## α-cristobalite SiO2(101) with 4.9 single silanols per nm², surface O atom (bonded to H and Si, and to Hf of the adsorbate; level with the adsorbate-free surface's top heavy atom) beside the adsorbed product of the step O-H* + Hf(OMe)4 → O-Hf(OMe)3* + MeOH, coverage 0.61 per nm²
r2SCAN on r2SCAN+rVV10 geometries results
remark: the product may have lower forms
initial-state Bader charge of O (no core hole): -1.45 e
Bader charge on O in the core-hole state, including the charge of the hole: -0.87 e

## (-111)-oriented monoclinic HfO2 after surface hydroxylation (2.3 × 10¹⁴ terminal and 2.3 × 10¹⁴ bridging OH groups/cm²), surface O atom (bonded to 2 Hf, and to Hf of the adsorbate; 0.7 Å below the adsorbate-free surface's top heavy atom) beside the adsorbed product of the step O-H* + O-Hf(NEtMe)3* → (O)2Hf(NEtMe)2* + HNEtMe (earlier: Hf(NEtMe)4 binds at O-H and loses NEtMe as HNEtMe), coverage 0.76 per nm²
r2SCAN on r2SCAN+rVV10 geometries results
remark: the product may have lower forms
initial-state Bader charge of O (no core hole): -1.31 e
Bader charge on O in the core-hole state, including the charge of the hole: -0.79 e

## (010)-oriented monoclinic ZrO2 between two (001)-oriented TiN electrodes with O added at an areal density of 5.5 nm⁻², O atom (bonded to 1 Al at 1.85 Å and 3 Zr at 2.27 to 2.29 Å; bonded to the added Al; 4.4 Å into the monoclinic ZrO2(010) from the electrode's outer plane) at Al on Zr's site (3.4 Å into the monoclinic ZrO2(010) from the electrode's outer plane) in a stack
DFT-r2SCAN results
remark: one small model of the interface; includes a wider rearrangement of the stack; atoms move off their sites
ground-state atoms-in-molecules (AIM) charge on O: -1.50 e
number of electrons gained by the core-ionized atom in bands within ~1 eV of EF: 0.00

## α-Al2O3 in R-3c, interstitial H next to interstitial H, charge 0, atom: O with 4 Al at 1.87 to 2.01 Å, 1.8 Å from the defect
DFT-r2SCAN results
ground-state partial charge on oxygen from Bader analysis: -1.66 e
defect-induced change in the Bader charge on oxygen: 0.01 e

## InGaZnO4 in P2/m, Hf_In-Hf_In, Ga and Zn ordered in rows, charge +2, on the In site with 6 O at 2.17 to 2.23 Å, atom: O with 1 Zn at 2.08 Å, 2 Hf at 2.09 to 2.18 Å and 1 In at 2.19 Å, 2.1 Å from the defect
DFT-r2SCAN results
ground-state partial charge on oxygen from Bader analysis: -1.32 e
defect-induced change in the Bader charge on oxygen: -0.04 e

## monoclinic ZrO2 in P21/c, interstitial N, charge -1, on the O site with 3 Zr at 2.05 to 2.16 Å
DFT-r2SCAN results
net Bader charge of one oxygen atom located 1.5 Å from the centre of the defect: -0.91 e
net Bader charge of one zirconium atom located 2.1 Å from the centre of the defect: 2.60 e
avg. Bader charge (2 Zr sites, 2.2 Å from defect center): 2.60 e
net Bader charge of one oxygen atom located 2.5 Å from the centre of the defect: -1.29 e
Bader charge of one O atom 2.7 Å from the defect center (lower value of the 2 types at that distance): -1.35 e
2-atom average QTAIM charge for the higher-valued of 2 kinds of O site 2.7 Å from the defect centre: -1.29 e

## rutile SnO2, S_O defect, charge 0, atom: O with 3 Sn at 1.94 to 2.04 Å, 4.2 Å from the defect
DFT-r2SCAN results
ground-state partial charge on oxygen from Bader analysis: -1.28 e
defect-induced change in the Bader charge on oxygen: 0.01 e

## Si(111) surface with each outermost Si atom capped by one H atom, O atom (in C2H5O2; bonded to C, and to Si of the surface) of reacted acetic acid (turned into C2H5O2 (with H from the slab, on Si)), coverage 0.87 per nm²
r2SCAN on r2SCAN+rVV10 geometries results
remark: other products may be lower
initial-state Bader charge of O (no core hole): -1.40 e
Bader charge on O in the core-hole state, including the charge of the hole: -0.82 e
ΔN_Bader of the adsorbate (core-hole state minus ground state, overestimates charge transfer): 0.21